Simulation summary

the reaction RuHOF3* + H* → RuOF3* + H2* on Ru(0001) by r2SCAN+rVV10//rev-vdW-DF2 (remark: the same calculation in rev-vdW-DF2 missed its lab check; further bonds break past the saddle) -> activation barrier from the separately adsorbed reactants 0.92 eV
reaction dmap* + NH3* → Hdmap* + NH2* on Cu(111), Hdmap: 1-dimethylamino-2-propanol, dmap: 1-dimethylamino-2-propoxide by RPBE//rev-vdW-DF2 -> activation barrier from the separately adsorbed reactants 0.85 eV
the reaction N2H4* + F* → NH2NH* + HF* on Rh(111) by r2SCAN+rVV10//rev-vdW-DF2 (remark: the same calculation in rev-vdW-DF2 missed its lab check; a lower minimum lies just before the saddle; the slab's lower magnetic state isn't used) -> activation barrier from the separately adsorbed reactants 0.19 eV
reaction N₂H₄* + F* → NH₂NH* + HF* on Ir(111) precovered with 7.8 F per nm², 1.03 nm² cell by r2SCAN+rVV10//rev-vdW-DF2 (remark: the same calculation in rev-vdW-DF2 missed its lab check on clean surfaces' barriers; a lower minimum lies just before the saddle) -> activation barrier from the separately adsorbed reactants 0.56 eV
reaction Ti(CH3CH(CH3)O)4* + H* → Ti(CH3CH(CH3)O)3* + CH3CH(CH3)OH* on Si-terminated C54-TiSi2(111) by RPBE//rev-vdW-DF2 (remark: the saddle is only one stage's, and another may be higher; DFT didn't follow the whole path) -> activation barrier from the separately adsorbed reactants 1.63 eV
elementary step cyclo[CCCHCHCHCH]* + O* -> cyclo[CCCCHCHCH]* + OH* on the Mo(321) surface by RPBE//rev-vdW-DF2 (remark: the barrier may be too low, as DFT didn't follow the whole path) -> activation barrier from the separately adsorbed reactants 1.86 eV
reaction NH₃* + Br* → NH₂* + HBr* on Si-terminated tetragonal MoSi₂(112) by r2SCAN+rVV10//rev-vdW-DF2 (remark: the same calculation in rev-vdW-DF2 missed its lab check; a lower minimum lies just before the saddle) -> activation barrier from the separately adsorbed reactants 1.38 eV
reaction of adsorbed Al(C₂H₅)₃Cl with adsorbed Ti(CH₃)Cl₂ to give adsorbed Al(C₂H₅)₂Cl and adsorbed Ti(C₂H₅)(CH₃)Cl₂ on Al-terminated γ-TiAl(110) by RPBE//rev-vdW-DF2 (remark: may include the slab's own magnetism) -> activation barrier from the separately adsorbed reactants 0.74 eV
the reaction AlCl* + H* → Al* + HCl* on Al-terminated Al3Ti(110) by optB88-vdW//rev-vdW-DF2 (remark: the same calculation in rev-vdW-DF2 missed its lab check) -> activation barrier from the separately adsorbed reactants 2.02 eV